Relaxed structures from a DFT study of interstitial H near the interface of orthorhombic HfO2(100) on amorphous SiO2

They can include metastable forms and reference structures, such as a clean host or a free molecule. Learned potentials proposed many of the starting structures, and made any amorphous part.

A periodic cell (HHf50O174Si37, charge +1), relaxed in r2SCAN:
262
Lattice="11.2608 0 0 0.0512 11.2991 0 0 0 25.829" pbc="T T T"
O 11.137 10.232 0.02
O 6.698 1.066 0.145
O 2.853 6.011 0.148
O 4.915 7.643 0.193
O 7.221 8.831 0.249
O 9.258 1.905 0.303
O 0.318 6.75 0.319
O 4.836 4.122 0.43
O 2.427 10.91 0.369
Hf 2.39 1.837 0.927
Hf 9.067 4.101 0.943
Hf 1.075 4.944 0.934
Hf 3.52 9.276 1.032
Hf 11.238 8.574 1.155
Hf 6.796 10.666 1.237
Hf 5.87 2.774 1.348
Hf 4.597 5.873 1.258
Hf 10.414 0.61 1.428
Hf 8.184 7.368 1.379
O 8.756 10.687 1.732
O 4.211 1.574 1.769
O 10.859 3.677 1.842
O 6.533 6.18 1.868
O 1.831 8.408 1.877
O 7.668 3.3 2.423
O 2.016 3.381 2.436
O 5.287 10.026 2.351
O 0.936 1.084 2.454
O 9.888 7.884 2.533
O 8.847 5.575 2.567
O 4.121 7.852 2.606
O 6.453 0.987 2.729
O 3.217 5.552 2.65
O 11.001 10.178 2.663
O 0.718 6.091 2.948
O 5.293 3.947 3.048
O 7.47 8.626 2.964
O 2.991 10.665 3.013
O 9.76 1.603 3.124
Hf 4.557 0.496 3.556
Hf 0.264 2.831 3.605
Hf 7.024 5.074 3.625
Hf 2.388 7.284 3.591
Hf 9.256 9.63 3.67
Hf 5.602 8.497 3.879
Hf 7.91 1.797 4.01
Hf 3.418 4.049 3.999
Hf 10.261 6.26 4.004
Hf 1.248 10.837 3.975
O 3.493 1.949 4.464
O 10.298 4.209 4.52
O 5.766 6.456 4.451
O 1.233 8.746 4.497
O 8.075 11.018 4.487
O 5.034 10.27 4.943
O 0.508 1.284 5.035
O 9.524 8.062 5.036
O 7.263 3.545 5.058
O 2.737 5.795 5.107
O 1.677 3.525 5.217
O 8.426 5.786 5.198
O 3.911 8.044 5.223
O 6.176 1.259 5.343
O 10.641 10.341 5.264
O 6.902 8.708 5.617
O 4.652 4.235 5.731
O 0.169 6.507 5.725
O 2.466 11.047 5.715
O 9.119 2.016 5.76
Hf 6.785 10.701 6.087
Hf 0.063 8.596 6.25
Hf 2.318 1.795 6.271
Hf 9.075 4.058 6.287
Hf 4.551 6.327 6.253
Hf 10.329 0.649 6.608
Hf 5.846 2.893 6.63
Hf 1.367 5.112 6.645
Hf 8.104 7.364 6.582
Hf 3.63 9.634 6.588
O 6.395 6.19 7.099
O 1.901 8.545 7.13
O 4.171 1.713 7.183
O 10.906 3.956 7.162
O 8.508 10.882 7.22
O 0.841 1.129 7.585
O 9.863 7.937 7.627
O 5.403 10.231 7.598
O 7.616 3.431 7.732
O 3.158 5.644 7.683
O 8.754 5.669 7.821
O 4.27 7.954 7.824
O 10.933 10.2 7.815
H 7.411 0.498 7.855
O 2.01 3.369 7.908
O 6.617 1.126 8.036
O 0.776 6.234 8.344
O 7.496 8.533 8.296
O 9.746 1.764 8.437
O 5.256 3.913 8.431
O 3.074 10.781 8.378
Hf 0.201 2.893 8.938
Hf 6.926 5.213 8.898
Hf 2.506 7.413 8.863
Hf 9.172 9.713 8.895
Hf 4.697 0.637 8.954
Hf 1.206 10.794 9.136
Hf 10.182 6.406 9.172
Hf 3.425 4.04 9.341
Hf 5.685 8.683 9.263
Hf 7.982 2.037 9.476
O 1.201 8.735 9.635
O 5.68 6.591 9.667
O 10.251 4.326 9.815
O 3.515 1.953 9.966
O 8.276 11.28 9.97
O 0.622 1.232 10.095
O 2.725 5.836 10.244
O 9.576 8.156 10.208
O 5.156 10.45 10.226
O 8.39 5.989 10.386
O 10.673 10.35 10.356
O 7.283 3.768 10.45
O 3.878 8.19 10.494
O 6.178 1.497 10.618
O 1.603 3.548 10.6
O 7.011 8.962 10.906
O 4.634 4.306 11.046
O 11.254 6.541 11.014
O 2.253 10.826 11.096
O 9.127 2.243 11.216
Hf 4.447 6.407 11.425
Hf 0.142 8.643 11.428
Hf 2.169 1.563 11.5
Hf 9.026 4.333 11.53
Hf 9.974 0.415 11.687
Hf 6.726 10.962 11.654
Hf 8.213 7.576 11.825
Hf 1.254 5.279 11.852
Hf 5.895 3.076 12.13
O 6.366 6.376 12.138
O 1.84 8.205 12.263
Hf 3.351 9.493 12.29
O 10.835 4.013 12.507
O 0.305 1.499 12.602
O 8.452 11.047 12.581
O 3.038 5.803 12.828
O 3.488 1.024 12.922
O 9.879 8.187 12.86
O 10.992 10.306 12.926
O 8.767 5.839 12.995
O 5.184 10.376 13.042
O 6.103 1.284 13.121
O 4.606 7.762 13.129
O 1.909 3.299 13.244
O 7.466 3.833 13.225
Si 0.297 2.89 13.407
Si 6.087 7.25 13.55
O 7.27 8.302 13.508
O 4.546 3.436 13.593
Si 4.798 0.527 13.759
O 0.822 5.871 13.764
Si 10.335 9.27 14.011
O 2.722 9.87 14.145
Si 7.803 5.179 14.155
Si 2.302 6.127 14.317
Si 3.163 3.513 14.386
O 6.468 6.042 14.606
O 0.347 8.693 14.805
O 10.996 2.696 14.856
O 9.203 9.603 15.113
O 2.887 4.885 15.18
O 2.595 7.447 15.17
Si 1.915 8.922 15.162
O 4.755 0.678 15.383
O 2.839 2.334 15.451
O 8.684 4.99 15.483
O 0.39 0.292 15.942
Si 11.029 1.758 16.176
Si 4.084 1.826 16.352
O 9.51 7.353 16.422
O 5.017 3.165 16.509
O 9.476 1.552 16.573
Si 9.207 8.941 16.612
Si 9.406 5.772 16.72
O 1.84 9.527 16.678
O 10.799 5.006 17.033
Si 0.6 10.465 17.127
O 0.561 2.614 17.292
O 7.467 3.092 17.252
O 7.781 9.144 17.405
O 10.455 9.663 17.377
Si 6.013 3.597 17.713
Si 8.649 2.172 17.813
O 3.666 1.387 17.858
Si 11.054 3.793 18.096
O 6.082 5.17 18.12
O 8.629 5.575 18.105
O 0.937 11.29 18.479
O 7.985 0.965 18.643
O 9.691 3.089 18.663
Si 7.061 8.907 18.87
O 5.547 2.762 19.014
Si 7.323 5.808 18.99
O 5.443 9.05 19.142
Si 4.247 1.855 19.32
O 0.685 4.292 19.318
O 7.298 7.378 19.286
O 1.248 6.884 19.657
Si 8.408 0.097 19.934
O 7.771 9.942 19.89
Si 0.327 10.937 19.934
O 10.04 11.279 19.979
O 4.723 0.551 20.123
O 0.517 9.356 20.076
Si 1.151 5.418 20.342
O 3.28 2.664 20.361
O 7.462 5.051 20.404
O 3.058 8.715 20.369
Si 1.526 8.216 20.544
Si 4.666 8.771 20.561
O 2.619 5.107 20.915
O 0.98 0.473 21.105
O 7.979 0.908 21.24
O 5.071 4.364 21.165
O 5.167 7.413 21.298
Si 3.562 3.91 21.397
O 0.157 5.493 21.626
Si 4.684 0.169 21.699
Si 6.569 4.612 21.672
O 5.044 9.895 21.673
O 1.071 7.905 22.077
O 3.256 0.439 22.347
O 7.196 3.259 22.266
Si 7.228 1.663 22.412
Si 1.685 0.674 22.524
O 5.746 1.041 22.55
O 6.475 5.762 22.815
Si 0.432 6.587 22.792
Si 5.439 7.009 22.844
O 3.389 3.675 23.003
O 1.394 2.148 23.132
O 4.056 6.685 23.608
O 10.333 6.739 23.648
O 1.217 10.893 23.632
O 6.153 8.209 23.697
O 8.091 1.398 23.765
O 1.581 6.166 23.837
Si 2.523 2.851 24.098
Si 2.789 6.933 24.613
O 3.317 1.738 24.943
O 2.608 8.462 25.122
Si 10.127 6.413 25.233
Si 5.852 8.673 25.192
Si 1.124 11.07 25.214
Si 7.893 1.913 25.252
O 1.874 3.571 25.469
O 10.622 4.761 25.495
O 7.394 3.41 25.62
O 5.181 10.098 25.578
O 0.574 1.238 25.753
O 8.582 5.869 25.791
O 9.626 7.965 25.816

A periodic cell (HHf50O174Si37, charge +1), relaxed in r2SCAN:
262
Lattice="11.2608 0 0 0.0512 11.2991 0 0 0 25.829" pbc="T T T"
O 9.623 7.973 -0.001
O 11.138 10.231 0.024
O 6.689 1.073 0.137
O 2.849 6.015 0.162
O 4.914 7.644 0.203
O 9.252 1.9 0.301
O 0.313 6.753 0.324
O 7.217 8.836 0.266
O 4.829 4.125 0.437
O 2.427 10.913 0.383
Hf 2.395 1.836 0.934
Hf 9.059 4.106 0.941
Hf 1.067 4.944 0.931
Hf 3.525 9.284 1.061
Hf 11.238 8.576 1.165
Hf 6.792 10.682 1.241
Hf 4.601 5.876 1.264
Hf 10.412 0.607 1.427
Hf 5.866 2.777 1.352
Hf 8.182 7.372 1.392
O 8.745 10.689 1.743
O 4.211 1.575 1.782
O 10.852 3.675 1.839
O 6.537 6.166 1.868
O 1.836 8.405 1.883
O 7.667 3.307 2.42
O 2.011 3.386 2.433
O 5.311 10.041 2.391
O 0.938 1.083 2.455
O 9.888 7.889 2.541
O 8.849 5.575 2.567
O 4.142 7.867 2.626
O 6.458 1.003 2.718
O 3.235 5.552 2.666
O 10.993 10.179 2.661
O 0.721 6.083 2.945
O 7.474 8.603 2.996
O 3.007 10.656 3.026
O 9.759 1.602 3.123
O 5.292 3.94 3.061
Hf 4.581 0.499 3.584
Hf 0.259 2.828 3.599
Hf 7.018 5.078 3.628
Hf 2.41 7.277 3.587
Hf 9.236 9.644 3.688
Hf 5.619 8.538 3.935
Hf 7.909 1.8 4.003
Hf 3.413 4.037 4.005
Hf 10.259 6.263 3.993
Hf 1.25 10.831 3.966
O 3.458 1.933 4.462
O 10.286 4.198 4.518
O 5.783 6.474 4.472
O 1.241 8.73 4.486
O 8.051 11.035 4.507
O 0.494 1.276 5.033
O 9.523 8.057 5.034
O 5.034 10.3 5.007
O 7.261 3.544 5.063
O 2.726 5.789 5.113
O 1.657 3.521 5.216
O 8.421 5.788 5.187
O 3.912 8.039 5.229
O 10.66 10.326 5.232
O 6.138 1.282 5.303
O 4.632 4.224 5.733
O 0.156 6.481 5.723
O 6.898 8.764 5.673
O 2.429 11.018 5.732
O 9.103 1.997 5.77
Hf 0.089 8.575 6.214
Hf 6.816 10.824 6.218
Hf 2.279 1.777 6.262
Hf 9.067 4.059 6.262
Hf 4.536 6.311 6.252
Hf 10.309 0.609 6.59
Hf 5.822 2.858 6.639
Hf 1.354 5.094 6.645
Hf 8.067 7.37 6.554
Hf 3.635 9.62 6.59
O 6.383 6.171 7.093
O 1.914 8.474 7.114
O 8.635 10.723 7.133
O 4.105 1.707 7.172
O 10.883 3.926 7.172
O 0.813 1.12 7.617
O 9.87 7.896 7.608
O 5.401 10.189 7.639
O 7.608 3.414 7.721
O 3.141 5.621 7.689
O 8.739 5.645 7.807
O 4.259 7.924 7.833
O 11.034 10.137 7.766
O 1.978 3.354 7.915
O 6.505 1.133 7.96
O 7.495 8.468 8.324
O 9.71 1.686 8.443
O 5.24 3.906 8.429
O 0.76 6.21 8.351
O 3.053 10.752 8.373
Hf 9.27 9.576 8.772
Hf 4.688 0.635 8.925
Hf 0.174 2.851 8.932
Hf 6.91 5.204 8.885
Hf 2.487 7.393 8.858
H 7.312 11.061 8.964
Hf 1.21 10.79 9.14
Hf 10.165 6.345 9.164
Hf 7.885 2.013 9.319
Hf 3.407 4.024 9.326
Hf 5.667 8.645 9.273
O 1.177 8.738 9.634
O 5.652 6.551 9.67
O 7.958 11.062 9.693
O 10.244 4.294 9.808
O 3.492 1.932 9.956
O 0.568 1.203 10.162
O 2.71 5.804 10.243
O 9.559 8.1 10.202
O 5.118 10.427 10.227
O 10.563 10.363 10.297
O 7.261 3.712 10.405
O 8.37 5.934 10.38
O 3.847 8.154 10.503
O 6.167 1.443 10.605
O 1.583 3.518 10.599
O 4.613 4.26 11.05
O 11.247 6.52 11.007
O 6.909 8.871 10.964
O 9.103 2.149 11.107
O 2.229 10.814 11.116
Hf 4.437 6.366 11.424
Hf 0.102 8.619 11.405
Hf 2.187 1.564 11.508
Hf 9.002 4.25 11.494
Hf 10.117 0.457 11.687
Hf 6.643 10.893 11.667
Hf 1.24 5.252 11.841
Hf 8.188 7.524 11.819
Hf 5.891 3.026 12.107
O 6.351 6.312 12.144
O 1.79 8.186 12.263
Hf 3.32 9.446 12.283
O 8.477 11.02 12.309
O 10.821 3.957 12.488
O 0.364 1.484 12.691
O 3.011 5.796 12.819
O 3.495 1.034 12.926
O 9.856 8.16 12.85
O 10.982 10.275 12.916
O 8.76 5.779 12.961
O 6.101 1.23 13.123
O 4.601 7.717 13.135
O 5.14 10.341 13.075
O 1.93 3.316 13.241
O 7.475 3.768 13.201
Si 0.323 2.909 13.442
O 7.267 8.232 13.53
O 4.572 3.419 13.596
Si 6.078 7.187 13.557
Si 4.782 0.506 13.777
O 0.802 5.82 13.768
Si 10.315 9.238 13.999
Si 7.808 5.123 14.132
O 2.688 9.849 14.134
Si 2.282 6.109 14.313
Si 3.188 3.513 14.384
O 6.465 5.967 14.6
O 0.317 8.67 14.807
O 11.02 2.738 14.891
O 9.18 9.606 15.087
O 2.91 4.887 15.175
O 2.562 7.432 15.165
Si 1.885 8.908 15.159
O 4.738 0.665 15.398
O 2.836 2.336 15.443
O 8.705 4.963 15.456
O 0.383 0.309 15.948
Si 11.034 1.778 16.196
Si 4.068 1.823 16.359
O 9.483 7.353 16.396
O 5.006 3.158 16.508
O 9.476 1.577 16.574
Si 9.182 8.942 16.591
Si 9.394 5.769 16.7
O 1.812 9.524 16.67
O 10.791 5.02 17.042
Si 0.578 10.468 17.122
O 0.559 2.624 17.324
O 7.454 3.098 17.252
O 7.758 9.149 17.385
O 10.427 9.669 17.356
Si 5.998 3.598 17.712
Si 8.642 2.187 17.816
O 3.644 1.391 17.864
Si 11.044 3.812 18.111
O 6.056 5.171 18.116
O 8.597 5.577 18.073
O 0.918 11.285 18.477
O 7.986 0.973 18.64
O 9.677 3.108 18.67
Si 7.048 8.914 18.858
O 5.534 2.76 19.013
Si 7.303 5.813 18.974
O 5.434 9.062 19.145
Si 4.232 1.858 19.325
O 0.671 4.313 19.333
O 7.283 7.383 19.267
O 1.262 6.898 19.669
Si 8.402 0.102 19.931
O 7.774 9.943 19.872
Si 0.319 10.938 19.939
O 10.034 11.289 19.99
O 4.709 0.552 20.122
O 0.505 9.357 20.078
O 3.271 2.669 20.368
O 7.451 5.063 20.391
Si 1.154 5.433 20.356
O 3.055 8.745 20.385
Si 1.527 8.231 20.557
Si 4.665 8.789 20.571
O 2.62 5.112 20.922
O 0.981 0.47 21.108
O 7.958 0.904 21.236
O 5.07 4.361 21.17
O 5.158 7.428 21.307
Si 3.56 3.913 21.406
O 0.16 5.512 21.638
Si 4.683 0.181 21.702
Si 6.569 4.624 21.667
O 5.062 9.911 21.679
O 1.073 7.923 22.089
O 7.212 3.274 22.254
O 3.254 0.436 22.352
Si 7.224 1.678 22.407
Si 1.683 0.672 22.529
O 5.733 1.075 22.544
O 6.475 5.774 22.809
Si 0.433 6.606 22.805
Si 5.436 7.019 22.852
O 3.386 3.676 23.009
O 1.393 2.147 23.134
O 4.057 6.688 23.62
O 1.219 10.892 23.639
O 10.332 6.756 23.656
O 6.148 8.218 23.71
O 8.085 1.407 23.759
O 1.582 6.181 23.848
Si 2.52 2.85 24.103
Si 2.792 6.943 24.629
O 3.315 1.736 24.946
O 2.613 8.471 25.138
Si 7.888 1.918 25.249
Si 10.122 6.423 25.239
Si 5.85 8.677 25.209
Si 1.127 11.069 25.223
O 1.872 3.572 25.469
O 10.616 4.767 25.493
O 7.392 3.416 25.617
O 5.177 10.101 25.602
O 0.574 1.238 25.757
O 8.578 5.877 25.794

A periodic cell (HHf50O174Si37, charge +1), relaxed in r2SCAN:
262
Lattice="11.2608 0 0 0.0512 11.2991 0 0 0 25.829" pbc="T T T"
O 11.16 10.237 0.007
O 6.713 1.076 0.14
O 2.866 6.02 0.162
O 4.925 7.653 0.204
O 9.274 1.917 0.296
O 0.331 6.754 0.315
O 7.234 8.837 0.252
O 4.843 4.131 0.43
O 2.448 10.916 0.378
Hf 2.412 1.845 0.929
Hf 9.081 4.115 0.934
Hf 1.087 4.95 0.926
Hf 11.264 8.581 1.141
Hf 3.542 9.284 1.05
Hf 6.82 10.679 1.237
Hf 5.882 2.786 1.345
Hf 4.615 5.879 1.265
Hf 10.434 0.616 1.413
Hf 8.201 7.376 1.38
O 8.781 10.688 1.713
O 4.229 1.582 1.777
O 10.874 3.695 1.836
O 6.551 6.185 1.866
O 1.852 8.41 1.881
O 0.958 1.091 2.447
O 7.684 3.323 2.411
O 2.035 3.394 2.43
O 5.329 10.046 2.383
O 9.918 7.888 2.523
O 8.863 5.588 2.565
O 4.149 7.876 2.627
O 11.027 10.182 2.646
O 6.48 1.012 2.716
O 3.25 5.564 2.669
O 0.741 6.089 2.949
O 7.497 8.622 2.972
O 3.026 10.667 3.026
O 9.784 1.624 3.1
O 5.31 3.957 3.05
Hf 4.594 0.509 3.572
Hf 0.28 2.842 3.594
Hf 7.037 5.094 3.632
Hf 2.411 7.288 3.594
Hf 9.296 9.616 3.657
Hf 5.63 8.531 3.914
Hf 7.939 1.847 3.974
Hf 3.437 4.055 4.011
Hf 10.28 6.259 4.001
Hf 1.269 10.839 3.965
O 8.119 11.051 4.426
O 3.5 1.95 4.472
O 10.296 4.203 4.515
O 5.791 6.482 4.468
O 1.255 8.746 4.494
O 0.518 1.288 5.022
O 7.277 3.559 5.047
O 9.555 8.06 5.028
O 5.069 10.305 5.002
O 2.752 5.807 5.12
O 1.679 3.541 5.212
O 8.44 5.797 5.198
O 3.937 8.063 5.241
O 10.674 10.338 5.235
O 6.188 1.285 5.297
O 6.962 8.762 5.623
O 9.12 1.997 5.746
O 4.656 4.234 5.742
O 0.184 6.503 5.721
O 2.457 11.036 5.724
Hf 6.948 10.798 6.04
Hf 0.083 8.598 6.243
Hf 2.294 1.806 6.262
Hf 9.068 4.054 6.278
Hf 4.56 6.329 6.26
Hf 10.341 0.632 6.597
Hf 8.106 7.371 6.585
Hf 3.642 9.654 6.589
Hf 5.818 2.842 6.656
Hf 1.368 5.12 6.655
O 6.396 6.197 7.107
O 1.935 8.547 7.117
O 8.633 10.77 7.138
O 4.104 1.699 7.203
O 10.905 3.947 7.157
O 0.85 1.128 7.592
O 9.877 7.919 7.618
O 5.589 10.153 7.634
O 7.588 3.384 7.7
O 3.163 5.667 7.699
O 8.747 5.636 7.813
O 4.29 7.997 7.841
O 11.005 10.172 7.795
O 1.998 3.386 7.925
O 6.447 1.095 8.033
H 6.117 10.931 8.016
O 0.775 6.251 8.345
O 7.525 8.467 8.348
O 9.738 1.729 8.417
O 5.218 3.899 8.438
O 3.121 10.773 8.384
Hf 0.183 2.884 8.939
Hf 6.912 5.179 8.897
Hf 2.518 7.43 8.867
Hf 9.199 9.695 8.854
Hf 4.609 0.771 9.066
Hf 1.23 10.794 9.136
Hf 10.167 6.394 9.167
Hf 7.9 1.911 9.345
Hf 5.716 8.62 9.324
Hf 3.393 4.094 9.357
O 1.219 8.745 9.644
O 5.646 6.54 9.681
O 10.251 4.325 9.806
O 8.222 11.201 9.934
O 0.63 1.227 10.1
O 3.466 2.032 10.051
O 9.559 8.146 10.214
O 5.189 10.46 10.159
O 2.7 5.86 10.262
O 10.671 10.352 10.323
O 7.261 3.699 10.389
O 8.361 5.959 10.371
O 3.889 8.187 10.533
O 6.118 1.477 10.634
O 1.559 3.567 10.613
O 11.234 6.543 11.007
O 6.957 8.91 10.978
O 9.093 2.193 11.138
O 4.615 4.311 11.059
O 2.269 10.834 11.105
Hf 0.114 8.641 11.417
Hf 8.989 4.266 11.474
Hf 4.426 6.39 11.463
Hf 2.112 1.569 11.555
Hf 6.691 10.934 11.649
Hf 9.935 0.403 11.658
Hf 8.21 7.532 11.845
Hf 1.208 5.276 11.86
Hf 5.87 3.054 12.122
O 6.349 6.346 12.15
O 1.807 8.193 12.271
Hf 3.32 9.469 12.309
O 10.789 3.991 12.504
O 0.243 1.488 12.614
O 8.427 11.027 12.56
O 2.995 5.786 12.84
O 3.452 1.004 12.949
O 9.874 8.158 12.87
O 10.97 10.284 12.9
O 8.752 5.787 12.962
O 5.155 10.356 13.033
O 6.076 1.262 13.123
O 7.453 3.785 13.206
O 4.598 7.723 13.176
O 1.868 3.263 13.256
Si 0.244 2.883 13.421
O 7.28 8.239 13.548
O 4.51 3.412 13.583
Si 6.084 7.204 13.575
Si 4.774 0.506 13.764
O 0.78 5.837 13.783
Si 10.323 9.259 14.004
Si 7.804 5.131 14.135
O 2.712 9.841 14.168
Si 2.263 6.096 14.333
Si 3.135 3.481 14.389
O 6.464 5.975 14.608
O 0.33 8.693 14.81
O 10.965 2.688 14.876
O 9.194 9.611 15.104
O 2.854 4.852 15.186
O 2.557 7.414 15.188
Si 1.896 8.897 15.18
O 4.743 0.652 15.389
O 2.822 2.305 15.458
O 8.706 4.963 15.455
O 0.386 0.285 15.952
Si 11.017 1.746 16.194
Si 4.075 1.805 16.354
O 9.495 7.348 16.395
O 5.006 3.147 16.496
O 9.469 1.528 16.6
Si 9.195 8.937 16.599
Si 9.401 5.766 16.695
O 1.825 9.505 16.693
O 10.796 5.011 17.031
Si 0.589 10.452 17.133
O 7.458 3.09 17.237
O 0.547 2.611 17.305
O 7.769 9.141 17.392
O 10.441 9.652 17.376
Si 6.002 3.594 17.694
Si 8.635 2.175 17.821
O 3.664 1.373 17.863
Si 11.043 3.8 18.097
O 6.066 5.169 18.097
O 8.608 5.575 18.072
O 0.938 11.275 18.482
O 7.959 0.982 18.663
O 9.675 3.103 18.662
Si 7.055 8.907 18.861
O 5.54 2.769 19.003
Si 7.309 5.807 18.965
O 5.441 9.061 19.145
Si 4.25 1.853 19.319
O 0.673 4.304 19.319
O 7.282 7.375 19.269
O 1.254 6.895 19.66
Si 8.403 0.096 19.934
O 7.78 9.934 19.878
Si 0.321 10.938 19.937
O 10.037 11.293 19.959
O 4.746 0.559 20.124
O 0.502 9.357 20.097
Si 1.157 5.426 20.34
O 3.28 2.66 20.359
O 7.456 5.051 20.379
O 3.057 8.738 20.367
Si 1.53 8.225 20.549
Si 4.666 8.785 20.565
O 2.627 5.107 20.899
O 0.97 0.478 21.109
O 5.075 4.358 21.162
O 7.98 0.882 21.256
O 5.159 7.425 21.303
Si 3.565 3.909 21.391
O 0.175 5.498 21.632
Si 4.695 0.181 21.7
Si 6.575 4.615 21.657
O 5.051 9.905 21.679
O 1.096 7.908 22.085
O 7.213 3.263 22.244
O 3.261 0.456 22.331
Si 7.236 1.668 22.41
Si 1.691 0.681 22.519
O 5.749 1.057 22.557
O 6.483 5.768 22.798
Si 0.451 6.592 22.797
Si 5.446 7.015 22.845
O 3.39 3.68 22.996
O 1.398 2.152 23.133
O 4.07 6.686 23.621
O 10.348 6.752 23.645
O 1.245 10.894 23.631
O 6.159 8.213 23.703
O 8.104 1.414 23.762
O 1.596 6.171 23.848
Si 2.53 2.855 24.095
Si 2.803 6.94 24.625
O 3.329 1.742 24.938
O 2.62 8.47 25.133
Si 7.906 1.925 25.249
Si 10.139 6.424 25.228
Si 5.864 8.679 25.2
Si 1.152 11.075 25.212
O 1.887 3.578 25.465
O 10.634 4.77 25.485
O 7.405 3.421 25.616
O 5.196 10.105 25.595
O 0.596 1.243 25.748
O 8.595 5.88 25.785
O 9.642 7.975 25.813
